Simulation summary

Q: What does DFT (LDA) give for a Zr substitutional on vanadium in Co5V4Sb5 in I-4 (1 out of 8) (remark: doubtful: it includes the strain energy of another functional's geometry)?
A: The energy of substitution is -0.6 eV.

Q: What does PET-OMat-S (machine-learned potential) give for a Re substitutional on W in tungsten diarsenide (WAs2) in C2/m (1 out of 12)?
A: The energy of substitution is 0.4 eV.